NaLaIn2Cl6 (space group R3, No. 146)
functional: PET-MAD-S 1.6 (machine-learned potential)
wavenumber of the lowest-lying optical phonon at the Brillouin zone centre (negative if imaginary): 31.50 cm⁻¹

RePt8 (space group I4/mmm, No. 139)
functional: BEEF-vdW
wavenumber of the lowest-lying optical phonon at the Brillouin zone centre (negative if imaginary): 77.26 cm⁻¹

Sn4BN3 (space group Pm-3m)
functional: r²SCAN
wavenumber of the lowest-lying optical phonon at the Brillouin zone centre (negative if imaginary): -76.69 cm⁻¹

BeAg2SnTe4 (space group I-42m), +1.5% shear strain between [100] and [001]
functional: GGA-PBEsol
wavenumber of the lowest-lying optical phonon at the Brillouin zone centre (negative if imaginary): 37.18 cm⁻¹

GeSn3S7Se (space group P3m1, No. 156)
functional: rVV10
wavenumber of the lowest-lying optical phonon at the Brillouin zone centre (negative if imaginary): 18.55 cm⁻¹

Sc2HfO5 (space group C2/c, No. 15)
functional: SevenNet-0 (machine-learned potential)
wavenumber of the lowest-lying optical phonon at the Brillouin zone centre (negative if imaginary): 101.1 cm⁻¹

K2ThCu2S4 (space group C2/m, No. 12)
functional: N12
wavenumber of the lowest-lying optical phonon at the Brillouin zone centre (negative if imaginary): 65.49 cm⁻¹

Cu2ZnSnS3Se (space group P1), -1% uniaxial strain along [010]
functional: PET-OMAD-S+D3(BJ) (machine-learned potential)
wavenumber of the lowest-lying optical phonon at the Brillouin zone centre (negative if imaginary): 63.18 cm⁻¹